| Formula | Symmetry | Case | experiment | Method | Calculated minimum direct band gap [eV] |
|---|---|---|---|---|---|
| AlAs (aluminum arsenide) | - | (110) biaxial strain, ε = -0.75% | unstrained AlAs (F-43m): smallest direct gap = 3.13 eV | LDA | 1.992 |
| MgTiN2 | R-3m, rhombohedral | biaxially strained by +3% in the (0001) plane, cell otherwise fixed | - | revM06 | 4.294 |